Within rev-vdW-DF2, a single Ni adatom on monolayer MoS2 (remark: the same calculation in r2SCAN+rVV10 missed its lab check on barriers) is found to have a hopping diffusion barrier in the easiest direction of 0.829 eV.

Within RPBE, an isolated Cu adatom on Cu(100) with in-surface W at a concentration of 1/4 ML (remark: not checked against measurements; the search for paths was incomplete; a lower route may have been missed; a lower site may have been missed; the added element's arrangement is assumed) is found to have a hopping diffusion barrier in the easiest direction of 0.483 eV and a barrier for exchange with a surface atom of 0.079 eV.

Ru adatom on Pt(2 ML)/Ru(0001), pseudomorphic was studied in PBEsol (remark: not checked against measurements; the adatom is metastable, as it's lower once it enters or rearranges the surface; the added element's arrangement is assumed), where its hopping diffusion barrier in the easiest direction equals 0.186 eV.

Within rev-vdW-DF2, a lone Rh ad-atom directly on GaN(10-10), with no layer in between (remark: the same calculation in r2SCAN+rVV10 missed its lab check on barriers) is found to have a hopping diffusion barrier in the easiest direction of 0.246 eV and a hopping diffusion barrier in the second easiest direction of 1.129 eV.

Within rev-vdW-DF2, an adsorbed Cl monomer on the clean (001) surface of beta-Mo2N (remark: the same calculation in r2SCAN+rVV10 missed its lab check on barriers) is found to have a hopping diffusion barrier in the easiest direction of 0.233 eV and a hopping diffusion barrier in the second easiest direction of 0.294 eV.

Within PBEsol, an isolated Al atom on H–Si(111) with one H bonded to every outermost Si atom (remark: the same calculation in r2SCAN+rVV10 missed its lab check on barriers; the adatom is only metastable, as it can react with the surface) is found to have a hopping diffusion barrier in the easiest direction of 0.134 eV.

Within rev-vdW-DF2, a single copper adatom on the clean (001) face of tetragonal W2N isostructural with β-Mo2N (remark: the same calculation in r2SCAN+rVV10 missed its lab check on barriers; the surface is metastable, as it has a lower form) is found to have a hopping diffusion barrier in the easiest direction of 1.038 eV and a hopping diffusion barrier in the second easiest direction of 1.054 eV.

a lone Cr ad-atom directly on TiN(100), with no layer in between was studied in RPBE (remark: the same calculation in r2SCAN+rVV10 missed its lab check on barriers; the program warned about an electronic state), where its hopping diffusion barrier in the easiest direction equals 0.345 eV.